Calculated properties

| Compound | Case | Functional | Remark | Result |
|---|---|---|---|---|
| p(2×2) asymmetric-dimer reconstruction of clean Si(100) | O atom (bonded to C, and to Si of the surface) of intact adsorbed CO2, coverage 0.85 × 10¹⁴ cm⁻² | HSE06 ΔSCF on r2SCAN+rVV10 geometries | not checked against measurements | core-level O 1s binding-energy shift (relative to O bonded to C in gaseous CO2) -5.00 eV |
| InGaZnO₄ with an amorphous structure | O atom (neighbours Ga at 1.81 Å (which has 4 O), Zn at 1.97 Å (4 O), In at 2.08 Å (6 O)), quenched structure 6, no defects | HSE06 ΔSCF on r2SCAN geometries | not checked against measurements; a learned potential made the glass | core-level O 1s binding-energy shift (relative to its element's mean in the defect-free film) -0.15 eV |
| m-HfO₂(001) on a-SiO₂ | O atom (bonded to 2 Hf at 1.93 to 1.96 Å with an angle of 121°; 5.2 Å from the defect's centre; 0.3 Å into the monoclinic HfO2 from the interface) at interstitial H (charge -1; 1.3 Å into the amorphous SiO2 from the interface) in a stack | r2SCAN ΔSCF on HSE06 geometries | atoms' shifts narrowly missed their lab check; one small model of the interface | core-level O 1s binding-energy shift (relative to the same atom without the defect) -0.18 eV |
| clean Mo(110) | O atom (in C6H5CoO; bonded to C, and to 2 Mo of the surface) of the adsorbed product of the step CoCp(CO)2 → Co(C5H5)(CO)* + CO*, coverage 0.89 × 10¹⁴ cm⁻² | RPBE ΔSCF on r2SCAN+rVV10 geometries | not checked against measurements; the product may have lower forms | core-level O 1s binding-energy shift (relative to O bonded to C in gaseous CoCp(CO)2, after adding the adsorbate-free surface's work function) -3.22 eV |